Computed values

We ran TASK on r²SCAN geometries on anatase-phase TiO2 (space group I41/amd) with 1.56% of the O atoms replaced by Cl (9.1×10²⁰ cm⁻³) (dopants neutral and periodically arranged, cell fixed at undoped r2SCAN, Wyckoff site symmetry m, no SOC) (remark: not checked against measurements; another form is close in energy, and other methods may prefer it) and found that its impurity scattering potential for electrons (rms matrix element times cell volume) at q = 0.66 Å⁻¹ and 0.12 eV from the conduction band edge is 28 eV Å³.